DFT results

Formula, Case, Method, Remark, ΔBE(Al 2p3/2) vs. the substrate peak [eV]
clean α-Al2O3(1-102), "surface Al atom (bonded to 5 O, and to O of the adsorbate; 0.2 Å below the adsorbate-free surface's top heavy atom; one of 2 alike) beside reacted acetic acid (split into C2H3O2 (on Al) and H (on O)), adsorption density 0.82 nm⁻²", HSE06 ΔSCF on r2SCAN+rVV10 geometries, other products may be lower, 0.19